Computed values

We ran ωB97X-D3(BJ) on gaseous ZrH2F⁻ (triplet, anion of: fluorodihydridozirconium) (remark: a ground state's spin is unsure) and found that its zirconium–hydrogen distance (centre to ligand) is 1.970 Å, its internuclear separation R(Zr–F) is 1.973 Å, its θ_min(F–Zr–H) is 121 degrees, its largest ∠F–Zr–H is 122 degrees and its bond angle ∠(H–Zr–H) is 113 degrees. We ran ωB97X-D3(BJ) on gaseous ZrH⁺ (triplet, cation of: zirconium monohydride) and found that its internuclear separation R(Zr–H) is 1.815 Å.